Computed values

Zn5C2Te (P-62m, hexagonal), -2% (0001) biaxial strain | MACE-MPA-0+D3(BJ) (machine-learned potential) | energy relative to the unstrained structure: 4.790 meV per atom | mean in-plane stress σ∥ (positive = tensile): -2.279 GPa
Heusler VCo2Sn | PBEsol | total magnetic moment per atom: 0.74 μB per atom; vs measured: saturation moment per atom = 0.3 μB (L2_1)
PbVNAs (P3m1) | r2SCAN+rVV10 | electronic density of states near the Fermi level (within about 0.2 eV): 0.409 states/eV per atom | avg. Fermi velocity vF: 6.629 10⁵ m/s | spin polarisation near the Fermi level: 24.54 % | largest local magnetic moment (spin contribution): 1.377 μB
Ga7PAs6 (R3m, rhombohedral), -1.2% (0001) biaxial strain | PBE | electron effective mass m*: 0.03 m_0